First-principles data

compound & system & theory & length of the H-Ge bond created by the reaction, measured in the product [Å] & length of the S-Ge bond created by the reaction, measured in the product [Å] \\
\hline
Ge(100)-(2×1) with H-Ge-Ge-H surface dimers (one H per dimer atom) & reaction BuSH → SBu* + H* (by S-H scission; BuSH = butanethiol), 1.28 nm² surface unit cell & r2SCAN+rVV10 & 1.53 & 2.22 \\